When the surface reaction Si₂H₆_ads → SiH₃SiH₂_ads + H_ads on Mo(110) with 10.7 × 10¹⁴ cm⁻² of preadsorbed Si (1.12 nm² cell) is calculated with RPBE//rev-vdW-DF2, the Ea of the reverse step, with the products adsorbed apart as the reference is 1.26 eV and the ETS − E(gas-phase reactant) is 0.49 eV.

When the reaction HCOOH* → HCO* + OH* on Ru(10-15) precovered with 0.6 cymene per nm² (1.69 nm² cell, cymene: p-cymene) is calculated with r²SCAN+rVV10//rev-vdW-DF2 (remark: the same calculation in rev-vdW-DF2 missed its lab check on clean surfaces' barriers; the search may have missed a lower arrangement of the layer), the Ea of the reverse step, with the products adsorbed apart as the reference is 1.64 eV.